compound & case & method & remark & result \\
\hline
aluminum cluster containing 5 atoms on alpha-cristobalite SiO$_2$(101), single silanol density 4.9 per nm² & most stable structure located, not reacted with the substrate & rev-vdW-DF2 & the same calculation in r2SCAN+rVV10 missed its lab check; may include a change of the surface itself; rests on an intact structure that is metastable against reacting with the surface & adatom detachment energy (one atom, final state an isolated adatom) 1.85 eV \\
clean Ti-terminated TiN(111) surface with an adsorbed Pt_4 cluster & most stable structure located, not reacted with the substrate & r2SCAN+rVV10 & this method missed its lab check; a larger cell may hold a lower, longer shape; the program warned about an electronic state; the slab's magnetism may be an artefact & adatom detachment energy (one atom, final state an isolated adatom) 0.28 eV \\
cluster of 5 Cu atoms on the bare ZrN(100) surface & most stable structure located, not reacted with the substrate & RPBE & the same calculation in r2SCAN+rVV10 missed its lab check; the program warned about an electronic state; the flat form isn't level & adatom detachment energy (one atom, final state an isolated adatom) 0.69 eV \\
Mn_6 cluster on monolayer WSe$_2$ & most stable structure located, not reacted with the substrate & rev-vdW-DF2 & the same calculation in r2SCAN+rVV10 missed its lab check; the program warned about an electronic state & adatom detachment energy (one atom, final state an isolated adatom) 1.27 eV \\
W(110)-supported Au5 cluster & most stable structure located, not reacted with the substrate & r2SCAN+rVV10 & this method missed its lab check; a larger cell may hold a lower, longer shape & adatom detachment energy (one atom, final state an isolated adatom) 0.06 eV \\
a 6-atom Ru cluster on β-Si3N4(10-10) with 4.5 NH2 and 4.5 NH per nm² & lowest form found, unreacted with the surface & r2SCAN+rVV10 & this method missed its lab check; may include a change of the surface itself; an atom lies within the surface; rests on an intact structure that is metastable against reacting with the surface & adatom detachment energy (one atom, final state an isolated adatom) 3.52 eV \\
5-atom W cluster on hydroxylated α-Al$_2$O$_3$(0001), with 15.3 bridging OH per nm² & most stable structure located, not reacted with the substrate & r2SCAN+rVV10 & this method missed its lab check; may include a change of the surface itself; rests on an intact structure that is metastable against reacting with the surface & adatom detachment energy (one atom, final state an isolated adatom) 5.48 eV \\
Ru(0001)-supported Pd5 cluster & most stable structure located, not reacted with the substrate & PBEsol & the same calculation in r2SCAN+rVV10 missed its lab check; a larger cell may hold a lower, longer shape & adatom detachment energy (one atom, final state an isolated adatom) 0.56 eV \\
supported W_5 cluster on bare c-TaN(100) with a distorted substrate & most stable structure located, not reacted with the substrate & r2SCAN+rVV10 & this method missed its lab check; rests on an intact structure that is metastable against reacting with the surface; the program warned about an electronic state; the slab's magnetism may be an artefact; a soft, vacancy-free slab, unlike the real crystal & adatom detachment energy (one atom, final state an isolated adatom) 2.52 eV \\
a 5-atom Ta cluster on monolayer WS2 & lowest form found, unreacted with the surface & PBEsol & the same calculation in r2SCAN+rVV10 missed its lab check; rests on an intact structure that is metastable against reacting with the surface & adatom detachment energy (one atom, final state an isolated adatom) 4.07 eV \\
a 6-atom Co cluster on bare β-Mo2N(001) & lowest form found, unreacted with the surface & r2SCAN+rVV10 & this method missed its lab check; rests on an intact structure that is metastable against reacting with the surface; the program warned about an electronic state; the slab's magnetism may be an artefact; a cluster changed between flat and heaped in this method; the flat form isn't level & adatom detachment energy (one atom, final state an isolated adatom) 0.34 eV \\
a 5-atom Mn cluster on monolayer MoS2 & lowest form found, unreacted with the surface & rev-vdW-DF2 & the same calculation in r2SCAN+rVV10 missed its lab check; rests on an intact structure that is metastable against reacting with the surface & adatom detachment energy (one atom, final state an isolated adatom) 1.31 eV; E$_{frag}$ (3 + 2 atoms, fragments adsorbed) 1.94 eV \\
Cu_4 supported on CH$_3$-passivated Si(111), every top-layer Si atom capped by a single CH$_3$ & most stable structure located, not reacted with the substrate & PBEsol & the same calculation in r2SCAN+rVV10 missed its lab check; an atom lies within the surface; may include a change of the surface itself; includes the cost of raising sunken adatoms to the surface & adatom detachment energy (one atom, final state an isolated adatom) 0.29 eV \\